In5YN6 in P31m, trigonal was studied in HSE06, where its calculated band gap equals 1.4 eV. Measurements on Cs2TiCl6 (Fm-3m) find a formation enthalpy of -1797 kJ/mol. Cs2TiCl6 (cesium hexachlorotitanate) in Fm-3m, cubic was studied in LDA, where its energy of formation equals -2.1 eV per atom.